Computed values

compound; symmetry; functional; remark; net moment [μB per atom]
KAu₂Tl; Fm-3m, #225; PBE; -; 0.00
LuNiH3; Cmcm; r2SCAN; the magnetic order is undecided; 0.15
Li₂BaEuSb₂; P-3m1, #164; r2SCAN+rVV10; the magnetic order is undecided; 1.17
Ag₂AuIn₆; I4/mmm, #139; PBEsol; -; 0.00
Cs₂PtTe₂; Immm, #71; r2SCAN+rVV10; -; 0.00
Cu₂TlSb₂; I4/mmm, #139; r2SCAN+rVV10; -; 0.00
Li2FeO3; P-1; r2SCAN+U; -; 0.00
ZrNiSi; Pnma, #62; PBE; -; 0.00
Cs₂AuSF; Cmcm, #63; HSE06; -; 0.00
SbCNCl₆; Cmc2₁, #36; r2SCAN+D4; -; 0.00
NaSbO3; Fd-3m; r2SCAN; -; 0.00
NiPt₂B₂; P6₃/mmc, #194; r2SCAN; -; 0.00
Sc₃Tl; Pm-3m, #221; r2SCAN; -; 0.48
BiZrF7; Cmcm; r2SCAN; -; 0.00
Bi₂Si₃O₉; R3, #146; PBE; -; 0.00
LiB₄F₁₃; P1, #1; r2SCAN; -; 0.00